DFT results

According to DFT-r2SCAN, bulk AlP (F-43m) in which 3.12% of the phosphorus sites are occupied by silicon (impurity density 7.6×10²⁰ cm⁻³) (periodically repeated neutral impurity with -43m point symmetry, at the pure host's r2SCAN lattice constants) (remark: not checked against measurements; another form is close in energy, and other methods may prefer it) has a mean nearest-neighbor distance of Si of 2.423 Å, a displacement of Si from the lattice site of 0.00 Å, a magnetic moment per dopant of 0.86 μB, a mean nearest-neighbor distance of the replaced atom in the undoped host of 2.372 Å, a mean linear lattice strain if the cell were freed of 0.154 % and a linear lattice strain per dopant density of 2.02 Å³.